| Compound | Symmetry | Theory | Remark | ΔEf [eV atom⁻¹] |
|---|---|---|---|---|
| Ta2WGe2Si4 | C222 | BLYP | doubtful: it includes the strain energy of another functional's geometry | 0.09 |
| CsLiTeBr6 | P312 | GGA-PBEsol | - | -1.12 |
| Ga3Al2N2P3 | I-4m2 | r²SCAN | - | -0.56 |
| InGa5BSb7 | R3m | r2SCAN+rVV10+SOC | - | -0.03 |
| WTi5C4Si2 | P3m1 | SCAN | doubtful: it includes the strain energy of another functional's geometry | -0.80 |
| Mg2GeSiP4 | I-4 | PET-OMat-S (machine-learned potential) | - | -0.38 |
| Ag2SbAlSe4 | I-4 | PBEsol+D3(BJ) | - | -0.14 |
| C2H3AgClN | P21/m | LDA | - | -0.10 |
| ScCu2Zn | Fm-3m | optB88-vdW | - | -0.33 |
| Au2Pd2SnSb | R3m | HSE | - | -0.23 |
| HfRhPdCu | Pmmm | vdW-DF3-opt1 | - | -0.72 |
| AlSiTe | R-3m | LDA | doubtful: it includes the strain energy of another functional's geometry | -0.21 |